Computed values

A substitutional N impurity at the C site (site 2 of 3) in HfTi₃Mo₄C₈ (P1̄, no. 2) (1 in 24) was studied in r2SCAN+SOC (remark: doubtful: it includes the strain energy of another functional's geometry), where its substitution energy equals -1.5 eV.

Within DFT-PBEsol, a substitutional In impurity at the Cd site (site 2 of 3) in MgCdS₂ (P3m1, no. 156) (1 in 9) is found to have a substitution energy of 1.1 eV.

Within DFT-HSE06, Al substituting for Mg in MgYZn4 (P6/mmm) (1 in 6) (remark: doubtful: the cell may not be fully relaxed) is found to have a substitution energy of 0.2 eV.

A substitutional P impurity at the Si site (site 5 of 7) in GeSi₁₅ (R3, no. 146) (1 in 30) was studied in r2SCAN+SOC, where its substitution energy equals 0.0 eV.

Within DFT-HSE06, a substitutional Br impurity at the O site (site 2 of 3) in Ruddlesden–Popper Sr₃V₂O₇ (1 in 28) (remark: doubtful: the cells may be in different spin or electronic states, so their differences needn't come from the stated change) is found to have a substitution energy of -2.7 eV.

Sn substituting for Ge in ZnGePAs (I212121) (1 in 8) was studied in PET-OMat-S (machine-learned potential), where its substitution energy equals 0.1 eV.

Within SOGGA, Ga substituting for Ge (site 3 of 7) in Ge7C (Pm) (1 in 28) (remark: doubtful: it includes the strain energy of another functional's geometry) is found to have a substitution energy of 0.0 eV.

A substitutional Ba impurity at the Sr site in SrAg₂Si₂ (I4/mmm, no. 139) (1 in 5) was studied in PET-OMAD-S (machine-learned potential), where its substitution energy equals 0.3 eV.

Within optB86b-vdW, a substitutional Au impurity at the Ga site (4-fold site) in Sr₂ZnGa₃Al₄ (P4̄m2, no. 115) (1 in 12) (remark: doubtful: it includes the strain energy of another functional's geometry) is found to have a substitution energy of -0.7 eV.

A substitutional P impurity at the C site (next to 6 Zr) in Hf₃Zr₃C₂N₄ (P3m1, no. 156) (1 in 6) was studied in DFT-r2SCAN, where its substitution energy equals 1.2 eV.

A substitutional Fe impurity at the Sc site in thortveitite (Sc₂Si₂O₇) (1 in 8) was studied in DFT-r2SCAN, where its substitution energy equals 6.2 eV.

Within DFT-r2SCAN, a substitutional Fe impurity at the Ir site (site 2 of 2) in VCrIr₆ (P6̄m2, no. 187) (1 in 18) is found to have a substitution energy of 0.9 eV.

Rh substituting for Mg in wurtzite MgSe (P63mc) (1 in 24) was studied in DFT-r2SCAN, where its substitution energy equals 3.9 eV.

Within r2SCAN+rVV10, Se substituting for Sb (5-fold site) in stibnite Sb2S3 (Pnma) (1 in 16) is found to have a substitution energy of 2.2 eV.

Within r2SCAN-L, Nb substituting for Zr in Zr2In9 (P-3m1) (1 in 6) (remark: doubtful: it includes the strain energy of another functional's geometry) is found to have a substitution energy of 1.3 eV.

A substitutional Ge impurity at the Si site (8-fold site) in Nb₅Si₄ (P6₃/mcm, no. 193) (1 in 16) was studied in DFT-HSE06, where its substitution energy equals 0.7 eV.

Within r2SCAN-L, Se substituting for As in Sc2PAs (P4/mmm) (1 in 8) (remark: doubtful: it includes the strain energy of another functional's geometry) is found to have a substitution energy of -1.0 eV.

Within BLYP, a substitutional Pt impurity at the Cu site in MgCu₄Bi (F4̄3m, no. 216) (1 in 16) (remark: doubtful: it includes the strain energy of another functional's geometry) is found to have a substitution energy of -0.9 eV.

Within r2SCAN+rVV10, a substitutional Pb impurity at the Cu site in Cu₂HgSiS₂Te₂ (C2, no. 5) (1 in 8) (remark: doubtful) is found to have a substitution energy of 0.9 eV.

Within DFT-r2SCAN, a substitutional Be impurity at the Ge site (site 1 of 2) in Pt₂Ge (P31m, no. 157) (1 in 9) is found to have a substitution energy of -0.4 eV.

Within SOGGA11, In substituting for Ga (site 2 of 2) in CaGa4O7 (C2/c) (1 in 8) (remark: doubtful: it includes the strain energy of another functional's geometry) is found to have a substitution energy of 1.3 eV.

Within DFT-r2SCAN, In substituting for Ga (4-fold site) in Ca2Ir4Ga3Al (P-4m2) (1 in 12) is found to have a substitution energy of 0.8 eV.

Within DFT-PBEsol, a substitutional Ta impurity at the Nb site in a sheet of NbSn₃S₈ (1 in 4) is found to have a substitution energy of -0.2 eV.

Within DFT-r2SCAN, a substitutional Mn impurity at the Si site in A15 Cr₃Si (1 in 8) is found to have a substitution energy of 2.1 eV.